r²SCAN+rVV10 predicts that ilmenite-type SnMnO3 (R-3) (at 5 GPa) has a net magnetization of 0.00 Bohr magnetons per atom.
PET-OMat-S (machine-learned potential) predicts that NiLa$_2$SiO$_6$ (P4/mmm) has a mean atomic volume of 11.3 Å^3/atom.
Measurements on unstrained SrTiO3 (Pm-3m) find a band gap of 3.2 eV (298 K). HSEsol gives SrTiO3 (Amm2) (+1% biaxial strain in the (010) plane) a calculated bandgap of 3.44 eV.
PBE predicts that Nb$_3$Si (Pm$\bar{3}$m) (on the lattice of Nb3Ge) (remark: doubtful) has a mean density of states in a window of roughly ±0.2 eV centred on E$_F$ of 0.980 states/eV per atom and a ⟨v$_F$⟩ of 2.923 10⁵ m/s.
r2SCAN predicts that Pb$_2$Ti$_2$YSb (P4mm) (at 2 GPa) has a mean density of states in a window of roughly ±0.2 eV centred on E$_F$ of 0.814 states/eV per atom.
PBEsol predicts that AlGaInAs$_3$ (Cm) (+1% uniaxial strain along [001]) has a mean atomic volume of 24.5 Å^3/atom.
PW91 predicts that In$_3$BiO$_6$ (R3) (remark: doubtful: it includes the strain energy of another functional's geometry) has a ΔE$_f$ of -1.42 eV/atom.
PBE predicts that Fe$_2$Mn (Fmmm) has a mean atomic volume of 11.3 Å^3/atom.